Calculated properties

We ran rev-vdW-DF2 on the band of the bend of OH bonded to Hf (mixed with the torsion of OH bonded to Si; one mode per cell) at the reacting site after the step Hf-O-H* + HfCl4 → Hf-O-HfCl3* + HCl (earlier: HfCl4 binds at O-H and loses Cl as HCl, then H2O replaces the grafted group's Cl with OH, releasing HCl (three times)) on α-cristobalite SiO₂(101) with a single-silanol density of 4.9 nm⁻² (1.6 nm² per periodic cell) (remark: not checked against measurements; the product may have lower forms) and found that its IR intensity per cell with the field normal to the surface is 4.8 km/mol.